Compound	Space group	Method	E_form [eV atom⁻¹]
C6P2O5	P321	r2SCAN+rVV10	-1.06
CsKSe	Pnma, no. 62	DFT-PBE	-1.10
LiDyS₂	R3̄m, no. 166	r2SCAN+rVV10	-2.12
rubidium metavanadate	Pbcm, no. 57	DFT-r2SCAN	-2.54
NbPd₂Zn	P4/mmm, no. 123	DFT-r2SCAN	-0.46
WHICl	P2₁/m, no. 11	r2SCAN+U+rVV10	-0.28
ZrTa₂B₇	C2/m, no. 12	DFT-r2SCAN	-0.77
MgAsBr₂	P3̄m1, no. 164	r2SCAN+rVV10	-1.26
RbNa2Zn3As3	P-62m	DFT-r2SCAN	-0.50
EuSeO₃	R3m, no. 160	DFT-r2SCAN	-1.85
K3BO3	Cmcm	DFT-PBE	-1.89
HgPd₂Te₃	P3̄m1, no. 164	DFT-r2SCAN	-0.34